Calculated properties

When BiPd8Si2 [C2/m] is calculated with r2SCAN meta-GGA, the Pd-4d N(E_F) per eV per Pd atom is 0.26, the Si-3p N(E_F) per eV per Si atom is 0.37, the Bi-6s N(E_F) per eV per Bi atom is 0.078 and the Bi-6p N(E_F) per eV per Bi atom is 0.47.
When Y4RhCu2Zn [R-3m] is calculated with r2SCAN meta-GGA, the free-carrier plasma energy without interband screening is 4.48 eV, the minimum Drude plasma frequency over polarization directions is 4.24 eV, the lowest plasmon energy ħω_pl is 12.17 eV, the quasi-static Q_LSPR (−ε_1/ε_2) at 633 nm is 0.15, the solar absorptance of an opaque sample is 42 % and the fraction of daylight transmitted by a 10-nm-thick film is 42 %.